PBEsol gives Ba2TaSnO6 [#123] (+0.75% uniaxial strain parallel to [110]) a mean atomic volume of 14 Å³/atom. PET-OMat-S (machine-learned potential) gives CaIn2S4 [#66] (remark: without LO-TO splitting) a highest phonon wavenumber at q = 0 (without LO–TO splitting) of 352 1/cm. r²SCAN+SOC gives LaPtSi [#109] a mean atomic volume of 22 Å³/atom. r2SCAN predicts that CaZn2P [#8] (remark: doubtful) has a ν_H of 0.390, a longitudinal wave velocity of the polycrystalline aggregate of 4.456 km s⁻¹, a transverse acoustic velocity v_T in polycrystalline form of 1.895 km s⁻¹ and a θ_D from elastic constants of 234.1 K.